Calculated properties

Calculations on a surface Ta atom (bonded to H and 10 Ta, and to N of the adsorbate; level with the adsorbate-free surface's top heavy atom) beside the adsorbed product of the step NH3 → NH2* + H* (NH3 dissociates at a bond to H) on bare (110)-oriented tantalum surface (0.81 nm⁻² coverage) with RPBE ΔSCF on r2SCAN+rVV10 geometries (remark: the product may have lower forms) yield a Ta 4f7/2 core-level binding energy relative to E$_{F}$ (calibrated against one experimental peak) of 22.12 eV and an E$_{B}$(Ta 4f7/2) − E$_{B}$(substrate Ta 4f7/2) of 0.55 eV.
Calculations on a surface Ta atom (bonded to 5 N, and to O of the adsorbate; 0.4 Å below the adsorbate-free surface's top heavy atom) beside intact adsorbed OH on distorted cubic TaN(100) without adsorbates (0.65 nm⁻² coverage) with PBEsol ΔSCF on r2SCAN+rVV10 geometries (remark: its lab check passed, but had no case like this; the thin slab distorts; the surface is metastable, as it has a lower form; the slab is probably too thin, so it may be 0.4 eV off; its calibration, in a metal, may not carry over) yield a Ta 4f7/2 core-level binding energy relative to E$_{F}$ (calibrated against one experimental peak) of 24.05 eV.